Calculated properties

Q: What does PBEsol + Boltzmann transport with a constant mean free path give for LaAuIn in P-62m (r2SCAN structure) (remark: the same calculation in r2SCAN missed its lab check; so anisotropic that a polycrystal's value can lie far from the mean)?
A: The apparent carrier concentration from the magnitude of the mean Hall coefficient at 295 K is 0.921 ×10²² cm⁻³ and the Hall mobility at 295 K divided by the mean free path in nm is 2.52 cm² V⁻¹ s⁻¹.

Task: estimate the r2SCAN + spin-orbit coupling + Boltzmann transport with a constant mean free path result for Hf₂In₅ in #127 (r2SCAN-optimized geometry) (remark: the same calculation in r2SCAN missed its lab check; so anisotropic that a polycrystal's value can lie far from the mean).
Answer: apparent carrier concentration from the magnitude of the mean Hall coefficient at 295 K 0.886 ×10²² cm⁻³ and Hall mobility at 295 K divided by the mean free path in nm 3.20 cm² V⁻¹ s⁻¹